formula & space group & system & method & remark & mean electron effective mass [m_e] \\
\hline
AlB5N6 & P-62m & uniaxial strain ∥ [1-100]: -1.5% & PBE+D3 & doubtful & 1.00 \\
GeSi5 & Pm & - & DFT (PBEsol) & - & 0.32 \\
B3Sb2As & Imm2 & +1.5% biaxial strain parallel to (001), zero out-of-plane strain & DFT (PBEsol) & - & 0.30 \\
InAlSeTe & P3m1 & under biaxial strain of +0.8% in the (0001) plane & DFT-LDA & - & 0.10 \\
Zn2SeTe & P3m1 & - & DFT-LDA & - & 0.09 \\
Sc3In2AlN6 & C2/m & - & GLLB-SC & - & 0.64 \\
HfSnSi2O8 & I-4m2 & - & DFT (PBEsol) & - & 0.40 \\
LuGaAl2O6 & R3 & -1.2% biaxial strain in the (10-10) plane & DFT (PBE) & - & 0.36 \\